Compound & Functional & Remark & Thermochemical threshold at 0 K [eV] \\
\hline
gas-phase DEA reaction LaOF + e⁻ → LaF⁻ + O & r2SCAN-D4//ωB97X-D3(BJ) & not checked against measurements & 6.65 \\